First-principles data

HSE06 with spin–orbit coupling predicts that GaN/In0.3125Al0.6875N, pseudomorphic on GaN(0001) (remark: the electron barrier from the first layer into the second missed its lab check) has a theoretical bandgap of In0.3125Al0.6875N of 3.204 eV.
HSE06 with spin–orbit coupling predicts that ZnS0.0625Te0.9375/InP0.6875Sb0.3125 on InAs(110) has a theoretical bandgap of InP0.6875Sb0.3125 of 0.592 eV.